Calculated properties

At the r²SCAN on r²SCAN+rVV10 geometries level, a C atom (in C5H8O2; bonded to H and 2 C) of reacted acetylacetone (enol) (turned into C6H11O2 (with CH3 from the slab, on Si)) on amorphous SiO2 with 2.1 OSiMe3 and 2.1 OH per nm² (coverage 0.69 per nm²) (remark: one small patch, and a learned potential made the glass; the surface is metastable, as it has a lower form; other products may be lower) shows a net Bader charge of the carbon atom in the ground state of -0.08 e, a final-state Bader charge of C, including the core-hole charge of -1.23 e and an increase in the adsorbate's Bader electron population with the core hole (an overestimate of the charge transfer) of 0.19.
At the RPBE on r²SCAN geometries level, vacancy-assisted Sb migration in cubic intermetallic OsAl (Pm$\bar{3}$m, No. 221) (occupying the Os lattice site, associated with a missing Os atom) (remark: not checked against measurements; an upper bound; activation energies built on it missed their lab check) shows a barrier to long-range 3D migration of 2.97 eV and an energy of the highest solute–vacancy exchange transition state above the lowest-energy solute–vacancy pair of 1.30 eV.
At the ωB97M-V/C-PCM//B3LYP-D4 level, the aqueous cleavage of the Ti-O bond of Ti(OH)2F-OTi(OH)3 (a cluster model of TiO2) by HF2⁻ (3 further explicit waters, etchant at 1 mol/L, a path on which the metal first binds the new group) (remark: this method missed its lab check; the change with temperature is unreliable; the metal has fewer neighbors than in many solids, so may react far more easily than its film; the metal may hold too few waters; ωB97M-V's barriers on metals are below measured ones; forms with a further bridge, which can be much lower, were left out) shows a lg(k/s⁻¹) per bond from Eyring theory at 80 °C and c(etchant) = 1 mol/L of 2.9.
According to PBEsol ΔSCF on r²SCAN geometries, the (S$_{N}$ + P$_{N}$) complex in wurtzite gallium mononitride (charge +1, atom: S with 4 Ga at 2.23 to 2.27 Å, part of the defect) (remark: such values missed their lab check, which had only other elements) has a S 2p core-level binding energy shift relative to substitutional S on the N site in charge state +1 of -0.04 eV.
At the PBEsol on r²SCAN+rVV10 geometries level, an isolated slab with 6 metal-atom layers built from bulk ferroelectric Pca21 HfO$_2$ in the (100) orientation (polar axis along c, 1×2 cell, no passivation, 1 Hf replaced by La and 1 O replaced by F per 51 Å² cell, dopants in the first cation layer) (remark: the same calculation in r2SCAN+rVV10 missed its lab check; the doped film is only metastable) shows a segregation energy E$_{seg}$ relative to the centre of the film (negative if favourable) of -2.348 eV per La.
According to transition-state theory on HSE06-D3(BJ)//r²SCAN+rVV10 with a ωB97M-V cluster correction, the etch step (*Si)(*SiH)2SiI + HI(g) → (*SiH)2SiI2 + *SiH (HI breaking the Si-Si back bond) on H-terminated Si(110) (one H per surface Si atom) (simulation box with 1.25 nm² in-plane area) (remark: r2SCAN+rVV10 missed its lab check on barriers) has a decadic logarithm of the barrier-crossing frequency per vacant site in s⁻¹ from the gas at 1 Torr and 25 °C of -41.1, a decadic logarithm of the barrier-crossing frequency per vacant site in s⁻¹ from the gas at 1 Torr and 250 °C of -22.1, a decadic logarithm of the barrier-crossing frequency per vacant site in s⁻¹ from the gas at 1 Torr and 600 °C of -11.8, a log10 of the forward rate constant (s⁻¹) at 25 °C, starting from the adsorbed reactant of -34.8 and a log10 of the forward rate constant (s⁻¹) at 250 °C, starting from the adsorbed reactant of -14.5.
At the binary-encounter-Bethe (BEB) theory on Hartree-Fock orbitals with an ωB97M-V threshold level, gaseous SiCpMe (name: (cyclopentadienyl)(methyl)silicon) (remark: this method missed its lab check) shows a total electron ionization (EI) cross-section maximum of 17.7 Å².
According to ωB97M-V//r²SCAN+rVV10, XeF$_2$ on bare C-type (bixbyite) In$_2$O$_3$(111) (coverage 0.56 per nm², reacted: split into XeF (on O) and F (on In), 1 Xe-F bond opened) (remark: not checked against measurements; other products may be lower) has an adsorption energy of the reacted state relative to the gas-phase molecule (negative if exothermic) of -2.11 eV.
According to r²SCAN+rVV10//rev-vdW-DF2, the SiHCl$_3$ adsorbate on the CoSi(100) slab with mixed Co–Si termination and a pre-existing adlayer of 4.3 PF$_3$ units per nm² (slab area 1.17 × 10⁻¹⁴ cm² per cell) (remark: the same calculation in rev-vdW-DF2 missed its lab check on clean surfaces; an adsorbed state may be short-lived; the slab's lower magnetic state isn't used) has an energy of adsorption (negative = exothermic) of -0.77 eV.
At the HSE06 on r²SCAN geometries level, a Zn atom (bonded to 4 O; 2.98 Å from the defect) at interstitial H (charge -1; as a hydroxyl; nearest metals Ga at 2.4 Å, Ga at 2.6 Å, Ga at 2.9 Å, Zn at 3.0 Å and Ga at 3.1 Å) in Ga-Zn-O in the amorphous phase (Ga:Zn at. ratio 2:1) (remark: such values missed their lab check; a learned potential made the glass; metals trap two of the electrons) shows a C_Q(⁶⁷Zn) of 20.7 MHz.
According to rev-vdW-DF2//r²SCAN+rVV10, CoCp2 adsorbed on Si0.5Ge0.5(100), with OH on each dimer's Si and H on its Ge, on alternate sides of the row (not dissociated, surface concentration 0.82E14 cm-2) (remark: not checked against measurements; one random arrangement of the alloy) has an adsorption energy, defined as E(adsorbate/surface) − E(surface) − E(free adsorbate) of -0.69 eV.
According to LAK on r²SCAN geometries, an O atom (bonded to 2 In and 1 Ga; 2.50 Å from the defect) at interstitial H (charge +1; as a hydroxyl; nearest metals Zn at 2.4 Å, In at 2.6 Å, In at 2.7 Å, Zn at 2.9 Å and Zn at 3.0 Å) in amorphous oxide with a metal composition of In:Ga:Zn = 1:1:2 (remark: such values missed their lab check; a learned potential made the glass) has an electric quadrupole coupling constant C_Q of the O-17 nucleus of 4.12 MHz.
At the transition-state theory with Eckart tunneling on CCSD(T)//ωB97X-D3(BJ) level, the bimolecular oxidative-addition reaction between MoCl$_4$(g) and GeH$_4$(g) producing MoH(GeH$_3$)Cl$_4$(g) (remark: the same calculation in ωB97M-V missed its lab check on rates; part of the path wasn't followed, so the barrier may be higher; needs a change of spin, so may be far slower; may be far slower at low pressure; a path in another spin may be far faster; its basis overbinds saddles with such heavy atoms, so the barrier is probably too low) shows a log10(k$_∞$/cm³ molecule⁻¹ s⁻¹) at 100 °C on the singlet surface of -29.4, a log10(k$_∞$/cm³ molecule⁻¹ s⁻¹) at 200 °C on the singlet surface of -26.0, a log10(k$_∞$/cm³ molecule⁻¹ s⁻¹) at 300 °C on the singlet surface of -23.8 and a log10(k$_∞$/cm³ molecule⁻¹ s⁻¹) at 400 °C on the singlet surface of -22.2.
At the r²SCAN+rVV10 level, the reaction O-H* + O-SnMe3* → (O)2SnMe2* + CH4 (later ligand exchange; following O-H* + SnMe4 → O-SnMe3* + CH4; the grafted Sn is bonded to one O of the surface) on hydroxylated (110) face of rutile SnO$_2$ with 4.7 terminal OH and 4.7 bridging OH per nm² (slab model with a 1.29 nm² lateral cell) (remark: this method missed its lab check on barriers; sensitive to the slab's thickness) shows an E$_a$ of 1.14 eV and a backward barrier from the adsorbed products of 1.50 eV.
According to r²SCAN ΔSCF on r²SCAN+rVV10 geometries, an F atom (in C4F5; bonded to C; F-C 1.39 Å; one of 4 alike) of reacted hexafluorobutadiene (split into F (on Ga) and C4F5 (on Ga and O)) on bare β-Ga2O3(010) (coverage 0.73 per nm²) (remark: not checked against measurements; the surface is metastable, as it has a lower form; other products may be lower) has a core-level F 1s binding-energy shift (relative to F bonded to C in gaseous C4F6, a weighted mean over 6 such atoms) of -2.42 eV, an initial-state part of the F 1s shift (relative to F bonded to C in gaseous C4F6, a weighted mean over 6 such atoms) of -1.03 eV and a final-state (screening) part of the F 1s shift (relative to F bonded to C in gaseous C4F6, a weighted mean over 6 such atoms) of -1.39 eV.
According to r²SCAN+rVV10, the band of the skeletal bend at N bonded to two C and two Zr (mixed with the antisymmetric Zr-N stretch of N bonded to two C and two Zr; skeletal bend at Zr bonded to N and six O; the lower in wavenumber of 2 such; one mode per cell) at the reacting site after the step SiMe3(NMe2) → SiMe3* + NMe2* on m-ZrO$_2$($\bar{1}$11) surface without adsorbates (computational cell 1.3 nm² in area) (remark: such values missed their lab check in r2SCAN+rVV10; the product may have lower forms; less sure, as it couples to atoms that were held) has a harmonic wavenumber of 374 cm^-1 and a harmonic wavenumber with deuterium substituted for hydrogen of 344 cm^-1.